A-type La₂O₃, Vac_{O}-Vac_{O}, charge +1, spin 1/2, on the O site with 6 La at a mean 2.73 Å and the O site with 4 La at a mean 2.39 Å, about Cs symmetry, nucleus: La with 6 O at 2.33 to 2.74 Å, 6.94 Å from the atom with the most spin | r²SCAN on HSE06 geometries (remark: hardly checked against measurements for such a metal; the orbital term is left out, and may be large; the isotropic part lacks core polarization) | isotropic hyperfine constant a_iso of ¹³⁹La: 128 MHz | anisotropic ¹³⁹La hyperfine coupling constant b (A∥ = a + 2b): 18.1 MHz